Relaxed structures from a DFT study of these cases:
- an O vacancy with added 2 H near the interface of amorphous La2O3 on amorphous HfO2
- an O vacancy near the interface of amorphous La2O3 on amorphous HfO2

They can include metastable forms and reference structures, such as a clean host or a free molecule. Learned potentials proposed many of the starting structures, and made any amorphous part.

A periodic cell (H2Hf40La36O133, charge +2), relaxed in r2SCAN:
211
Lattice="11 0 0 0 11 0 0 0 24.8596" pbc="T T T"
O 4.457 6.181 0.329
Hf 9.596 7.14 0.293
O 8.24 2.239 0.369
La 1.16 4.832 0.403
O 0.508 7.46 0.812
La 7.627 10.635 0.914
O 0.643 10.89 0.856
La 4.454 1.993 1.102
La 7.454 4.407 1.445
O 8.829 8.569 1.413
O 0.274 3.008 1.534
O 5.898 8.591 1.579
O 9.437 5.649 1.678
O 2.819 8.642 1.965
O 6.019 0.608 2.319
O 4.533 3.728 2.608
La 4.066 6.056 2.805
La 0.725 0.801 2.929
O 1.597 5.593 2.893
O 6.442 5.903 3.088
La 4.504 9.807 3.102
O 3.207 0.869 3.191
La 0.856 7.846 3.204
La 7.773 7.804 3.346
O 9.367 0.198 3.389
O 8.065 3.495 3.528
La 10.542 4.208 3.562
La 7.491 1.259 4.104
O 9.812 7.735 4.408
O 1 9.947 4.383
O 1.018 2.584 4.503
La 3.474 2.805 4.552
O 6.594 9.536 4.59
O 3.876 8.167 4.765
La 6.549 4.6 5.089
O 4.186 5.095 5.085
O 5.767 2.375 5.638
La 9.849 10.028 5.61
O 10.105 4.32 5.826
O 7.369 6.626 5.859
La 2.514 10.407 6.059
O 8.556 0.911 6.25
La 5.73 8.226 6.294
O 0.838 7.531 6.507
La 2.813 6.379 6.626
La 9.689 6.473 6.602
O 2.876 1.728 6.654
La 0.5 2.581 6.842
O 0.574 10.779 7.084
La 6.713 1.084 7.577
O 1.838 4.42 7.589
O 3.405 8.763 7.601
O 9.324 8.752 7.597
O 6.199 9.709 7.982
O 4.545 5.613 8.127
La 3.981 3.269 8.21
La 0.633 8.773 8.53
O 6.473 3.055 8.857
O 9.658 5.929 8.927
O 0.633 2.319 9.247
O 4.434 1.005 9.477
La 8.092 9.092 9.49
La 4.342 9.65 9.494
O 7.699 0.412 9.617
La 7.76 4.865 9.848
La 0.558 4.805 9.903
O 1.814 6.99 9.864
O 2.115 10.16 9.966
O 6.4 7.299 10.232
La 9.823 1.072 10.282
La 3.969 6.155 10.266
O 10.247 9.587 10.338
O 3.044 3.864 10.412
O 9.474 3.507 10.579
La 2.221 1.329 10.652
La 6.116 1.773 11.114
H 6.274 7.634 11.133
O 6.007 4.049 11.504
O 3.944 8.399 11.6
La 1.359 8.806 11.792
O 0.17 1.376 12.241
O 8.319 1.411 12.183
O 8.196 5.518 12.194
O 3.878 1.528 12.331
O 7.693 9.643 12.274
O 10.864 7.104 12.359
O 1.019 4.666 12.455
O 4.404 5.768 12.626
La 9.671 3.369 12.911
La 3.15 3.724 12.981
La 8.729 7.726 13.013
Hf 6.438 5.151 13.126
O 2.059 10.686 13.228
Hf 4.235 7.641 13.434
Hf 8.071 0.073 13.598
O 6.048 0.826 13.632
H 7.25 3.299 13.627
O 6.31 7.225 13.646
O 2.228 7.529 13.682
Hf 0.771 6.163 13.857
Hf 3.896 0.324 14.012
Hf 0.447 0.61 14.147
O 9.881 9.908 14.094
O 4.466 9.411 14.458
O 9.621 1.548 14.551
O 5.321 4.244 14.605
O 1.366 2.322 14.661
O 10.622 4.583 14.766
O 2.426 5.033 14.942
O 7.812 5.744 14.927
O 10.255 7.242 14.995
O 4.13 1.995 15.054
Hf 6.239 2.353 15.091
O 7.657 8.985 15.443
O 4.537 7.018 15.516
O 7.546 0.748 15.67
Hf 6.635 7.169 15.811
O 2.727 10.845 15.896
Hf 9.719 8.96 16.032
O 8.051 3.289 16.09
Hf 1.144 3.733 16.052
O 10.987 0.015 16.188
Hf 4.155 4.899 16.202
Hf 9.387 5.44 16.179
O 5.157 0.084 16.459
Hf 3.97 9.116 16.454
Hf 9.295 1.458 16.684
O 5.446 2.956 16.94
O 2.936 3.441 16.93
O 0.399 5.704 16.897
O 8.633 7.191 17.033
Hf 6.847 10.287 17.077
Hf 3.743 1.518 17.21
O 10.664 2.938 17.182
O 2.259 8.374 17.208
O 5.937 5.556 17.281
O 5.777 8.481 17.264
O 8.846 10.439 17.432
Hf 1.438 10.336 17.54
O 3.346 6.052 17.664
O 10.852 8.907 17.709
Hf 7.11 3.67 17.897
O 1.815 1.379 18.021
O 8.761 4.891 18.072
O 7.885 1.801 18.214
O 3.503 10.352 18.248
Hf 1.417 6.641 18.322
O 1.405 4.523 19.007
Hf 4.827 6.254 19.018
O 6.239 10.361 19.005
O 10.11 1.051 19.124
O 4.57 1.704 19.169
Hf 0.559 2.639 19.192
Hf 8.867 6.532 19.216
O 8.446 8.513 19.208
Hf 9.844 10.006 19.316
O 0.925 10.297 19.541
O 6.834 6.51 19.712
O 10.836 6.986 19.653
O 7.014 3.416 19.884
O 4.416 4.558 19.871
Hf 4.456 10.81 19.969
O 2.704 6.658 20.1
O 4.766 7.978 20.08
Hf 6.669 8.654 20.165
O 9.924 3.311 20.307
Hf 8.425 1.856 20.356
Hf 5.226 2.849 20.82
Hf 2.405 4.69 20.842
O 8.459 10.757 20.766
O 1.707 2.619 20.852
O 10.327 9.142 21.234
O 3.134 9.673 21.15
O 9.053 5.889 21.278
O 5.725 9.978 21.425
O 0.62 5.243 21.496
Hf 1.207 9.978 21.461
O 4.106 1.08 21.679
O 6.688 1.677 21.655
Hf 3.591 7.676 21.847
O 7.554 7.979 21.814
Hf 10.8 7.06 21.934
O 3.691 3.516 22.077
Hf 10.099 4.069 22.266
O 6.078 4.27 22.274
O 9.082 2.216 22.407
O 1.519 8.155 22.419
Hf 7.319 5.961 22.452
Hf 8.551 9.61 22.535
O 2.958 5.878 22.604
O 1.081 0.452 22.705
O 5.349 6.722 22.686
Hf 2.447 2.052 22.871
Hf 4.986 10.75 23.14
O 0.647 3.17 23.356
O 8.365 4.423 23.386
O 9.705 8.147 23.364
Hf 7.247 2.597 23.471
Hf 4.474 4.809 23.618
O 10.573 5.788 23.655
O 4.094 8.858 23.651
O 6.694 9.478 23.844
O 9.053 10.804 23.95
O 3.347 0.616 24.149
O 6.046 1.015 24.236
O 7.409 6.656 24.416
O 3.056 3.474 24.482
La 10.442 1.518 24.559
Hf 5.687 7.795 24.627
O 5.842 3.652 24.709
La 1.887 9.261 24.855

A periodic cell (H2Hf40La36O133, charge +2), relaxed in r2SCAN:
211
Lattice="11 0 0 0 11 0 0 0 24.8596" pbc="T T T"
La 1.975 9.239 0.061
O 8.273 2.212 0.349
O 4.449 6.191 0.305
Hf 9.642 7.152 0.31
La 1.157 4.807 0.454
O 0.547 7.479 0.809
La 7.643 10.597 0.921
O 0.703 10.867 0.873
La 4.464 1.956 1.118
La 7.533 4.403 1.404
O 8.853 8.554 1.43
O 0.297 2.982 1.539
O 9.534 5.604 1.624
O 5.914 8.621 1.572
O 2.893 8.596 2.032
O 6.065 0.6 2.326
O 4.359 3.72 2.535
La 4.046 6.032 2.78
O 1.566 5.611 2.934
La 0.786 0.762 2.971
O 6.428 5.845 3.003
O 3.272 0.848 3.162
La 0.848 7.867 3.238
La 4.576 9.79 3.209
O 9.447 0.184 3.397
La 7.753 7.778 3.393
O 8.092 3.483 3.487
La 10.557 4.19 3.593
La 7.572 1.244 4.087
O 9.82 7.738 4.409
O 1.1 9.934 4.428
O 1.016 2.581 4.507
La 3.479 2.775 4.553
O 6.687 9.478 4.566
O 3.927 8.159 4.923
La 6.538 4.603 5.032
O 4.162 5.056 5.006
O 5.807 2.4 5.563
La 9.901 9.999 5.637
O 10.048 4.284 5.843
O 7.361 6.628 5.753
O 8.623 0.911 6.246
La 2.675 10.376 6.186
La 2.758 6.355 6.516
O 0.744 7.47 6.486
La 5.758 8.233 6.476
La 9.626 6.451 6.595
O 2.799 1.776 6.67
La 0.457 2.517 6.856
O 5.096 10.393 7.117
O 0.61 10.703 7.139
La 6.672 1.085 7.459
O 9.145 8.742 7.595
O 1.722 4.413 7.667
O 3.146 8.487 7.786
O 4.492 5.534 7.994
La 3.89 3.267 8.25
La 0.654 8.73 8.494
O 6.512 2.934 8.921
O 9.589 5.993 8.944
O 5.963 7.985 9.066
O 0.482 2.203 9.278
La 4.373 9.796 9.351
O 7.425 0.02 9.537
O 4.27 1.162 9.539
La 8.113 8.726 9.633
La 7.769 4.739 9.789
La 0.582 4.834 9.866
La 4.035 6.471 10
O 1.759 6.976 9.983
O 2.101 10.15 9.953
La 9.651 0.898 10.224
O 3.026 3.98 10.384
O 10.254 9.572 10.371
O 9.46 3.531 10.633
La 2.103 1.282 10.671
La 6.043 1.65 11.069
O 3.962 8.514 11.551
O 6.152 3.858 11.665
La 1.351 8.758 11.717
O 7.815 6.045 11.785
O 0.063 1.212 12.222
O 8.278 1.393 12.152
O 3.807 1.564 12.342
O 7.717 9.68 12.337
O 1.015 4.61 12.423
O 4.587 5.867 12.41
O 10.805 7.058 12.36
La 3.269 3.857 12.757
La 9.9 3.214 12.869
Hf 6.492 5.237 13.065
La 8.722 7.801 13.084
O 2.019 10.64 13.202
Hf 4.28 7.7 13.327
Hf 8.041 0.122 13.629
O 5.983 0.781 13.625
O 2.282 7.445 13.562
Hf 0.782 6.145 13.802
O 6.292 7.305 13.751
H 7.432 3.321 13.854
Hf 3.797 0.319 13.982
O 9.879 9.917 14.139
Hf 0.418 0.496 14.156
O 4.417 9.431 14.422
O 5.318 4.262 14.548
O 9.609 1.513 14.571
O 1.27 2.275 14.591
O 10.63 4.601 14.734
O 7.9 5.812 14.805
O 2.443 5.014 14.869
O 4.033 2.006 15.038
Hf 6.029 2.292 15.046
O 10.337 7.284 15.036
H 8.063 3.536 15.129
O 7.646 9.066 15.445
O 4.489 7.042 15.496
O 7.514 0.91 15.709
Hf 6.626 7.194 15.804
O 2.683 10.831 15.878
Hf 1.163 3.7 15.959
O 8.325 3.51 16.086
Hf 4.125 4.955 16.124
Hf 9.708 8.972 16.073
O 10.991 0.012 16.223
Hf 9.467 5.544 16.17
O 5.137 0.143 16.4
Hf 3.943 9.1 16.409
Hf 9.371 1.442 16.707
O 5.522 2.944 16.921
O 2.946 3.452 16.893
O 0.435 5.678 16.891
O 8.61 7.247 16.991
Hf 6.827 10.338 17.033
Hf 3.739 1.531 17.235
O 10.753 2.905 17.177
O 5.949 5.573 17.218
O 2.25 8.368 17.213
O 5.76 8.52 17.215
O 8.821 10.478 17.443
O 3.356 6.048 17.646
Hf 1.453 10.326 17.571
O 10.843 8.935 17.739
Hf 7.125 3.758 17.938
O 1.848 1.367 18.05
O 8.799 4.949 18.067
O 7.982 1.948 18.176
O 3.53 10.353 18.224
Hf 1.439 6.607 18.338
O 1.436 4.536 19.019
Hf 4.822 6.266 19.003
O 6.259 10.38 18.971
O 10.135 1.057 19.106
O 4.589 1.711 19.158
Hf 0.591 2.658 19.19
O 8.481 8.516 19.209
Hf 8.891 6.539 19.269
Hf 9.864 10.017 19.344
O 6.835 6.522 19.633
O 0.949 10.302 19.569
O 10.867 6.986 19.659
O 7.019 3.469 19.873
O 4.441 4.561 19.853
Hf 4.472 10.811 19.962
O 2.742 6.657 20.089
O 4.782 7.99 20.067
Hf 6.686 8.66 20.132
O 9.956 3.323 20.304
Hf 8.46 1.878 20.355
Hf 5.239 2.859 20.825
O 8.482 10.778 20.766
O 1.735 2.629 20.854
Hf 2.434 4.695 20.856
O 10.346 9.146 21.25
O 3.162 9.679 21.159
O 9.064 5.883 21.283
O 5.761 9.992 21.399
O 0.641 5.239 21.494
Hf 1.231 9.974 21.491
O 6.721 1.701 21.618
O 4.139 1.084 21.663
O 7.561 7.964 21.771
Hf 3.627 7.675 21.856
Hf 10.832 7.055 21.958
O 3.72 3.516 22.073
Hf 10.134 4.062 22.287
O 6.106 4.272 22.277
O 9.105 2.214 22.388
O 1.547 8.151 22.438
Hf 7.343 5.964 22.488
Hf 8.549 9.6 22.534
O 2.992 5.876 22.586
O 1.099 0.464 22.707
O 5.379 6.723 22.683
Hf 2.468 2.056 22.877
Hf 5.006 10.743 23.125
O 9.674 8.106 23.349
O 0.66 3.157 23.369
O 8.396 4.415 23.404
Hf 7.273 2.584 23.47
Hf 4.493 4.793 23.636
O 4.127 8.853 23.642
O 10.612 5.784 23.652
O 6.72 9.458 23.824
O 9.088 10.772 23.95
O 3.375 0.607 24.128
O 6.08 0.998 24.206
O 7.419 6.643 24.439
O 3.073 3.458 24.464
La 10.482 1.481 24.584
Hf 5.704 7.79 24.645
O 5.869 3.641 24.709

A periodic cell (H2Hf40La36O133, charge +1, net moment 1 μB), relaxed in r2SCAN:
211
Lattice="11 0 0 0 11 0 0 0 24.8596" pbc="T T T"
La 1.921 9.299 0.003
O 4.466 6.197 0.324
Hf 9.665 7.176 0.306
O 8.257 2.238 0.368
La 1.212 4.856 0.4
O 0.56 7.501 0.842
La 7.636 10.637 0.888
O 0.697 10.937 0.873
La 4.499 2.009 1.109
La 7.534 4.412 1.42
O 8.864 8.616 1.385
O 0.301 3.055 1.541
O 5.928 8.602 1.565
O 9.467 5.71 1.709
O 2.89 8.709 1.97
O 6.102 0.634 2.336
O 4.572 3.759 2.592
La 4.154 6.053 2.791
O 1.68 5.621 2.894
La 0.862 0.819 2.96
O 3.327 0.941 3.139
O 6.524 5.894 3.064
La 4.591 9.846 3.104
La 7.891 7.786 3.33
La 1.005 7.882 3.277
O 9.55 0.22 3.452
O 8.164 3.49 3.5
La 10.621 4.241 3.574
La 7.641 1.252 4.099
O 9.931 7.783 4.412
O 1.237 9.99 4.427
O 1.114 2.646 4.498
O 6.71 9.483 4.502
La 3.587 2.826 4.567
O 3.974 8.209 4.811
La 6.666 4.609 5.068
O 4.293 5.117 5.067
O 5.902 2.402 5.57
La 10.048 10.046 5.637
O 10.105 4.306 5.846
O 7.457 6.654 5.832
La 5.787 8.282 6.239
La 2.797 10.414 6.182
O 8.724 0.92 6.256
O 0.92 7.435 6.469
La 9.748 6.489 6.614
O 2.93 1.766 6.657
La 2.901 6.293 6.654
La 0.526 2.547 6.829
O 0.788 10.708 7.132
O 5.287 10.293 7.236
La 6.784 1.072 7.522
O 9.396 8.761 7.56
O 1.822 4.38 7.652
O 3.35 8.457 7.796
O 4.593 5.427 8.182
La 3.938 3.181 8.322
La 0.861 8.71 8.486
O 6.677 2.88 8.96
O 9.58 6.136 8.992
O 0.512 2.205 9.216
O 7.595 10.879 9.438
La 4.495 9.712 9.453
O 4.369 1.078 9.588
La 8.476 8.773 9.634
La 7.717 4.846 9.79
La 0.547 4.771 9.934
O 1.749 6.89 9.973
O 6.247 7.521 9.973
O 2.297 10.053 9.959
La 9.609 1.082 10.196
La 3.966 6.145 10.271
O 10.455 9.686 10.322
O 2.907 3.792 10.452
O 9.452 3.524 10.557
La 2.071 1.205 10.665
H 6.148 7.829 10.889
La 5.932 1.883 11.232
O 5.883 4.258 11.244
O 3.971 8.335 11.598
La 1.358 8.737 11.769
O 8.184 1.378 12.092
O 8.083 5.519 12.143
O 0.037 1.329 12.193
O 3.725 1.462 12.34
O 7.754 9.553 12.282
O 10.774 7.109 12.386
O 0.901 4.641 12.456
O 4.277 5.702 12.652
La 9.624 3.363 12.89
La 3.042 3.659 12.999
Hf 6.31 5.084 13.042
La 8.639 7.629 13.155
O 1.962 10.638 13.221
Hf 4.182 7.598 13.439
H 7.172 3.291 13.482
Hf 7.992 0.052 13.56
O 5.968 0.706 13.591
O 6.215 7.146 13.67
O 2.171 7.494 13.673
Hf 0.708 6.151 13.865
Hf 3.818 0.291 14.02
Hf 0.347 0.562 14.102
O 9.815 9.897 14.154
O 9.523 1.528 14.478
O 4.373 9.374 14.453
O 1.278 2.289 14.62
O 5.405 4.412 14.767
O 10.573 4.557 14.774
O 7.852 5.805 14.924
O 4.073 2.011 15.013
Hf 6.147 2.398 14.968
O 2.359 5.011 14.953
O 10.261 7.23 15.043
O 7.597 8.917 15.472
O 7.467 0.748 15.633
O 4.448 7.024 15.552
Hf 6.546 7.086 15.832
O 2.676 10.844 15.893
Hf 1.086 3.686 16.032
O 8.063 3.325 16.063
Hf 9.662 8.93 16.06
O 10.945 0.076 16.19
Hf 4.082 4.894 16.221
Hf 9.353 5.396 16.211
O 5.091 0.04 16.432
Hf 3.923 9.08 16.456
Hf 9.235 1.454 16.611
O 5.397 2.93 16.916
O 2.874 3.412 16.924
O 0.37 5.66 16.926
Hf 6.8 10.268 17.035
O 8.64 7.166 17.081
Hf 3.725 1.506 17.202
O 10.625 2.906 17.196
O 2.201 8.364 17.216
O 5.908 5.555 17.317
O 5.729 8.451 17.271
O 8.797 10.457 17.424
Hf 1.401 10.35 17.529
O 3.327 6.051 17.704
O 10.807 8.947 17.714
Hf 7.074 3.622 17.855
O 1.794 1.374 18.043
O 8.707 4.868 18.102
O 7.906 1.801 18.199
O 3.466 10.344 18.246
Hf 1.396 6.61 18.334
O 1.398 4.52 19.037
Hf 4.826 6.254 19.037
O 6.209 10.354 18.979
O 10.105 1.05 19.238
O 4.548 1.698 19.165
Hf 0.542 2.637 19.206
Hf 8.846 6.527 19.213
O 8.435 8.514 19.217
Hf 9.822 10.014 19.322
O 0.913 10.284 19.538
O 6.828 6.517 19.746
O 10.822 6.987 19.659
O 6.983 3.392 19.858
O 4.402 4.558 19.888
Hf 4.434 10.802 19.954
O 2.689 6.66 20.13
O 4.758 7.983 20.09
Hf 6.664 8.67 20.17
O 9.909 3.341 20.318
Hf 8.419 1.867 20.357
Hf 5.218 2.843 20.814
O 8.409 10.745 20.769
O 1.698 2.621 20.869
Hf 2.402 4.689 20.861
O 3.121 9.673 21.149
O 10.315 9.156 21.235
O 9.056 5.895 21.301
O 5.707 9.99 21.415
O 0.619 5.251 21.514
Hf 1.197 9.988 21.46
O 4.094 1.081 21.675
O 6.678 1.682 21.667
O 7.549 7.992 21.824
Hf 10.798 7.067 21.933
Hf 3.579 7.68 21.85
O 3.698 3.518 22.089
Hf 10.102 4.075 22.279
O 6.095 4.272 22.27
O 9.082 2.223 22.407
O 1.513 8.169 22.426
Hf 7.327 5.975 22.46
Hf 8.556 9.619 22.534
O 2.955 5.88 22.631
O 1.092 0.453 22.722
O 5.349 6.722 22.684
Hf 2.453 2.054 22.883
Hf 4.994 10.766 23.132
O 0.658 3.177 23.37
O 8.377 4.431 23.409
O 9.713 8.152 23.362
Hf 7.255 2.608 23.466
Hf 4.493 4.816 23.616
O 4.107 8.874 23.645
O 10.595 5.803 23.678
O 6.702 9.499 23.833
O 9.087 10.812 23.944
O 3.366 0.625 24.156
O 6.059 1.027 24.236
O 7.418 6.672 24.416
O 3.08 3.478 24.493
La 10.462 1.533 24.592
Hf 5.7 7.805 24.62
O 5.87 3.676 24.712

A periodic cell (H2Hf40La36O133, charge +1, net moment 1 μB), relaxed in r2SCAN:
211
Lattice="11 0 0 0 11 0 0 0 24.8596" pbc="T T T"
La 1.86 9.29 0.006
O 4.436 6.183 0.334
Hf 9.603 7.142 0.303
O 8.219 2.248 0.37
La 1.177 4.853 0.412
O 0.507 7.459 0.836
O 0.582 10.906 0.831
La 7.606 10.633 0.92
La 4.445 1.993 1.096
O 8.831 8.601 1.373
O 0.258 3.03 1.516
La 7.408 4.383 1.497
O 5.886 8.6 1.58
O 9.376 5.682 1.706
O 2.779 8.753 1.975
O 6.016 0.609 2.331
O 4.672 3.688 2.643
O 1.605 5.573 2.841
La 0.748 0.812 2.917
La 4.081 6.02 2.864
O 3.196 0.925 2.976
O 6.436 5.896 3.111
La 4.5 9.85 3.133
La 0.94 7.849 3.262
La 7.83 7.758 3.309
O 9.406 0.275 3.436
O 8.076 3.493 3.563
La 10.555 4.197 3.557
La 7.477 1.248 4.135
O 9.873 7.739 4.4
O 1.05 9.981 4.404
O 1.069 2.589 4.496
O 6.796 9.489 4.496
La 3.574 2.688 4.559
O 3.894 7.95 4.656
La 6.564 4.62 5.13
O 4.147 4.981 5.117
La 9.848 10.043 5.599
O 5.809 2.475 5.74
O 10.132 4.336 5.817
O 7.389 6.659 5.876
La 2.51 10.404 6.146
La 5.771 8.344 6.211
O 8.483 0.85 6.264
O 0.875 7.547 6.493
La 2.86 6.383 6.609
La 9.707 6.487 6.59
O 2.844 1.781 6.708
La 0.538 2.605 6.838
O 0.519 10.829 7.133
La 6.643 1.031 7.577
O 3.443 8.712 7.589
O 9.35 8.744 7.604
O 1.821 4.468 7.658
O 4.575 5.596 8.147
O 6.25 9.619 8.058
La 4.012 3.291 8.187
La 0.622 8.773 8.521
O 6.466 3.027 8.901
O 9.647 5.933 8.926
O 0.63 2.333 9.257
O 4.447 0.964 9.467
La 8.101 9.057 9.498
La 4.357 9.604 9.492
O 7.698 0.391 9.62
La 7.749 4.858 9.845
La 0.56 4.807 9.88
O 1.814 7.006 9.899
O 2.125 10.146 9.94
La 9.819 1.062 10.251
La 3.966 6.145 10.269
O 6.412 7.267 10.291
O 3.062 3.855 10.425
O 10.265 9.578 10.355
La 2.236 1.323 10.601
O 9.461 3.498 10.569
La 6.12 1.761 11.091
H 6.28 7.612 11.187
O 6.005 4.041 11.516
O 3.947 8.398 11.61
La 1.357 8.798 11.775
O 0.173 1.364 12.227
O 8.321 1.401 12.174
O 8.203 5.501 12.207
O 3.862 1.511 12.323
O 7.683 9.633 12.283
O 10.857 7.1 12.36
O 1.019 4.662 12.453
O 4.4 5.763 12.63
La 9.672 3.363 12.89
La 3.149 3.712 12.964
La 8.726 7.718 13.012
Hf 6.438 5.143 13.127
O 2.052 10.665 13.242
Hf 4.229 7.635 13.438
Hf 8.064 0.071 13.591
O 6.043 0.823 13.63
H 7.252 3.293 13.632
O 6.307 7.22 13.65
O 2.224 7.523 13.682
Hf 0.768 6.158 13.85
Hf 3.888 0.318 14.005
Hf 0.438 0.604 14.126
O 9.873 9.906 14.094
O 9.615 1.549 14.543
O 4.464 9.409 14.462
O 5.32 4.239 14.607
O 1.363 2.312 14.652
O 10.617 4.578 14.76
O 2.424 5.025 14.938
O 7.808 5.742 14.934
O 10.251 7.241 14.994
O 4.126 1.99 15.05
Hf 6.233 2.347 15.087
O 7.652 8.981 15.45
O 4.532 7.016 15.519
O 7.542 0.744 15.667
Hf 6.629 7.165 15.813
O 2.73 10.845 15.903
Hf 1.14 3.725 16.037
Hf 9.715 8.96 16.029
O 8.048 3.285 16.087
O 10.986 0.015 16.181
Hf 4.149 4.894 16.2
Hf 9.388 5.44 16.177
O 5.158 0.084 16.464
Hf 3.968 9.118 16.457
Hf 9.291 1.458 16.673
O 5.441 2.954 16.937
O 2.928 3.437 16.928
O 0.399 5.702 16.889
O 8.634 7.191 17.034
Hf 6.847 10.285 17.077
Hf 3.739 1.515 17.209
O 10.661 2.938 17.177
O 2.256 8.375 17.206
O 5.931 5.553 17.278
O 5.773 8.479 17.268
O 8.846 10.444 17.431
Hf 1.433 10.337 17.537
O 3.341 6.05 17.659
O 10.847 8.91 17.704
Hf 7.106 3.669 17.892
O 1.809 1.378 18.021
O 8.757 4.893 18.069
O 7.888 1.803 18.21
Hf 1.411 6.637 18.32
O 3.499 10.353 18.251
O 1.398 4.532 19.005
Hf 4.816 6.26 19.017
O 6.235 10.366 19.003
O 10.112 1.053 19.135
O 4.566 1.708 19.164
Hf 0.553 2.646 19.188
Hf 8.86 6.536 19.213
O 8.439 8.518 19.203
Hf 9.839 10.01 19.318
O 0.922 10.289 19.537
O 10.828 6.991 19.644
O 6.824 6.519 19.695
O 7.008 3.42 19.877
O 4.407 4.562 19.867
Hf 4.453 10.818 19.97
O 2.701 6.662 20.093
O 4.758 7.982 20.084
Hf 6.662 8.658 20.162
O 9.921 3.322 20.301
Hf 8.421 1.862 20.359
O 1.706 2.627 20.842
Hf 5.221 2.857 20.821
Hf 2.399 4.698 20.844
O 8.452 10.76 20.764
O 10.318 9.147 21.233
O 3.131 9.684 21.155
O 9.043 5.9 21.276
O 5.722 9.985 21.422
O 0.612 5.257 21.489
Hf 1.201 9.981 21.46
O 6.685 1.687 21.65
O 4.105 1.089 21.671
O 7.543 7.982 21.808
Hf 10.787 7.071 21.938
Hf 3.585 7.683 21.855
O 3.685 3.523 22.077
Hf 10.095 4.08 22.262
O 6.072 4.281 22.262
O 9.077 2.228 22.398
O 1.51 8.159 22.414
Hf 7.311 5.97 22.464
Hf 8.534 9.616 22.541
O 2.947 5.884 22.599
O 1.063 0.466 22.686
O 5.337 6.726 22.685
Hf 2.434 2.06 22.867
Hf 4.971 10.748 23.139
O 0.645 3.18 23.342
O 8.363 4.429 23.377
O 9.696 8.161 23.368
Hf 7.239 2.607 23.474
Hf 4.469 4.819 23.62
O 10.568 5.802 23.654
O 4.078 8.859 23.652
O 6.676 9.479 23.842
O 9.015 10.836 23.936
O 3.325 0.618 24.125
O 6.031 1.019 24.225
O 7.392 6.664 24.415
O 3.052 3.485 24.482
La 10.42 1.542 24.558
Hf 5.67 7.797 24.645
O 5.842 3.669 24.691
